DFT results

CaNb₂O₆ (C2/m), (001) in-plane biaxial strain of -0.5% by HSE06 hybrid DFT → calculated direct band gap 5.387 eV, E_strain 0.490 meV per atom, average in-plane normal stress (+ tensile, − compressive) -1.141 GPa
LuCo₂BGe (I4mm) by MACE-MPA-0 (machine-learned potential) (remark: without LO-TO splitting) → ω_max(Γ) 424 cm⁻¹
NaCuF2 (R-3m) by PBEsol+DMFT → largest long-lived d-shell local moment in the paramagnetic state 0.007 μB, maximum short-time (τ = 0) d-shell moment 0.328 μB
Au₂Cu₃ (I4/mmm), at 12 GPa by OFR2 → calculated E_gap 0.00 eV